DFT results

crystal	symmetry	system	functional	remark	result
2H-WS2 (P63/mmc) with Nb on 2% of the W sites (3.7×10²⁰ cm⁻³)	-	bulk layered crystal, periodic array of neutral dopants, at the undoped r2SCAN+rVV10 lattice, no spin-orbit coupling	r2SCAN on r2SCAN+rVV10 geometries	not checked against measurements	EV − EF 0.249 eV; CBM position above EF 1.373 eV
Li-Cu-Sn compound LiCu2Sn	P63/mmc, #194	crystal structure from r2SCAN	HSE06 + Boltzmann transport with a constant relaxation time	the same calculation in r2SCAN missed its lab check on Hall coefficients for a constant mean free path	weak-field ordinary Hall coefficient at 295 K with the magnetic field along the a axis 1.94 ×10⁻¹⁰ m³/C; ordinary weak-field Hall coefficient at 295 K with the field along the c axis (negative for electron-like carriers) 3.63 ×10⁻¹⁰ m³/C; ordinary Hall coefficient R0 in the weak-field limit at 295 K, averaged over directions (negative for electron-like carriers) 2.51 ×10⁻¹⁰ m³/C